With DFT-PBEsol, we obtain for a Ga₅Ge(010) slab (No. 65) (film thickness 17.9 Å) a calculated band gap of 0.0 eV.
With DFT-PBEsol, we obtain for AgCuF₆ (No. 148) (remark: without LO-TO splitting) a highest zone-center phonon frequency of 532 cm-1.